DFT results

compound & space group & case & theory & remark & result \\
\hline
VTi2C2N & P-3m1, trigonal & - & GGA-PBEsol & - & ΔHf -1.17 eV per atom \\
Mg3Hg3Se2Te4 & P3m1, trigonal & - & GGA-PBEsol & without LO-TO splitting & maximum zone-center phonon frequency (no LO-TO splitting) 280 cm-1 \\
zirconium(IV) sulfide (ZrS2) & Pa-3, cubic & - & LDA & - & E − E(Fm-3m) 14.19 meV per atom \\
SnSi3C4 & P-43m, cubic & +0.8% axial strain in the [111] direction & GW (G0W0@PBE) & - & calculated direct gap Eg,dir 2.455 eV \\
hafnium germanate (HfGeO4) & P-4m2, tetragonal & - & LDA & doubtful & harmonic mean of the directional hole effective masses 1.645 m₀ \\
tungsten trisulphide (WS3) & P6/mmm, hexagonal & at p = 4 GPa & GFN1-xTB (tight binding) & - & atomic volume 26.4 Å^3/atom \\
Li5AgCl6 & C2/m & -1% biaxial strain in the (010) plane & LDA & - & atomic volume 16.0 Å^3/atom \\
RuNiAl2 & P21 & - & SevenNet-l3i5 (machine-learned potential) & - & minimum optical phonon frequency ω_min at the Γ point (imaginary modes negative) 113.4 cm-1 \\
Pb2Mn3O8 & R-3m, rhombohedral & - & PBE+U & - & magnetic moment 0.69 μ_B/atom \\
Fe3Cu3Se4 & Cm, monoclinic & - & GGA-PBEsol & - & atomic volume 16.2 Å^3/atom \\
SnGeSi2O8 & Cmmm & - & GGA-PBE & - & calculated bandgap 2.20 eV \\
InGaSe2 & R3m, rhombohedral & biaxially strained by +2% in the (0001) plane & PBE+D3(BJ) & - & E(ε) − E(0) 5.309 meV per atom; direction-averaged in-plane stress σip (positive for tension) 1.638 GPa \\
germanium carbide (GeC) & P63/mmc, hexagonal & at p = 2 GPa & r²SCAN+D3(BJ) & - & calculated bandgap 0.32 eV \\
Hg2BiCl & R3m & at 1.5 GPa & PW91+SOC & - & calculated direct gap Eg,dir 0.449 eV \\
Co2Ni2Ag & R-3m, rhombohedral & - & RPBE & - & magnetic moment 0.94 μ_B/atom \\
Cr2AlNbSe6 & R3, rhombohedral & - & PET-OMat-S (machine-learned potential) & - & atomic volume 20.9 Å^3/atom \\
AgTe2Se & I4/mmm, tetragonal & -1.5% axial strain in the [001] direction & r²SCAN & - & cell length a 5.836 Å; c lattice constant 6.045 Å; mass per unit volume 7.131 g/cm^3; average nearest-neighbor distance ⟨dNN⟩ 2.918 Å; minimum first-shell distance around Te 2.918 Å; longest Te bond length in the first coordination shell 3.023 Å \\
Cs2FeAsI & Ima2, orthorhombic & - & PET-OMat-S (machine-learned potential) & doubtful: it relaxed to a cell whose proportions differ from the given one's by over 8% & minimum optical phonon frequency ω_min at the Γ point (imaginary modes negative) 26.97 cm-1 \\
Zn8S5Se3 & P3m1, trigonal & biaxially strained by +2% in the (0001) plane & GGA-PBEsol & - & perpendicular strain ε⊥ along the (0001) normal -1.242 % \\
Li2MnCd2Si3 & Pn-3m & - & GGA-PBE & - & ΔHf 0.29 eV per atom \\
Ru8GeSi7 & R3, rhombohedral & - & GGA-PBEsol & doubtful: the gap is so narrow that the bands may be inverted & harmonic mean of the directional hole effective masses 1.510 m₀ \\
BaSrMn2O6 & P-6m2 & -1.2% uniaxial strain along [1-100] & GGA-PBE & not the ground state & maximum local spin moment 2.720 μ_B; E(ε) − E(0) 0.883 meV per atom; σ (uniaxial, tension positive) -1.539 GPa \\
LiInSnSb2 & P-4m2, tetragonal & - & GGA-PBEsol & - & near-Fermi-level density of states (DOS, window half-width ≈ 0.2 eV) 0.422 states/eV per atom \\
SnSiS4 & P2, monoclinic & - & GGA-PBE & - & atomic volume 25.8 Å^3/atom \\